First-principles data

When interstitial Zr in diamond cubic Si [Fd-3m] (charge +2, spin 1, about C3v symmetry, nucleus: Si with 4 Si at 2.35 to 2.36 Å, 4.54 Å from the atom with the most spin, mean of 6 alike) is calculated with r²SCAN on HSE06 geometries (remark: the isotropic part lacks core polarization), the ²⁹Si Fermi contact term is -7.79 MHz and the ²⁹Si anisotropic hyperfine parameter b (with A∥ = a + 2b) is -0.17 MHz.